Calculated properties

ordered Mg0.375Cd0.25Zn0.375O [Cm]
functional: DFT (r2SCAN)
d_min(Zn–first shell): 1.964 angstrom
largest Zn–ligand distance in the first coordination shell: 2.015 angstrom

ordered Mg0.8Zn0.2Se0.2Te0.8 [Cm]
functional: hybrid DFT (HSE06)
d_min(Zn–first shell): 2.498 angstrom
largest Zn–ligand distance in the first coordination shell: 2.686 angstrom

Mn6ZnSn [Pm]
functional: DFT (PBEsol)
d_min(Zn–first shell): 2.571 angstrom
largest Zn–ligand distance in the first coordination shell: 2.728 angstrom

C2H6Zn [P21/c]
functional: r2SCAN+D3(BJ)
d_min(Zn–first shell): 1.927 angstrom
largest Zn–ligand distance in the first coordination shell: 1.931 angstrom

Ba2ZnAl [Imm2], biaxial ε_∥ = -2.25%, (100) plane
functional: DFT (r2SCAN)
remark: doubtful: the k-mesh, or the interpolation on it, may be too coarse
d_min(Zn–first shell): 2.555 angstrom
largest Zn–ligand distance in the first coordination shell: 2.555 angstrom
lattice strain Δd/d_0 of the (100) planes: 1.518 %